DFT results

Crystal; System; Functional; Remark; A_iso(³¹P) [MHz]; Anisotropic part of the ³¹P hyperfine tensor, (A∥ − a_iso)/2 [MHz]
cubic gallium phosphide; Mg_Ga-Zn_Ga pair, charge -1, spin 1/2, about Cs symmetry, nucleus: P with 4 Ga at 2.36 to 2.37 Å, 7.54 Å from the atom with the most spin; DD-PBE0 on HSE06 geometries; "probably depends on the cell's size; the isotropic part lacks core polarization"; 11.2; 12.7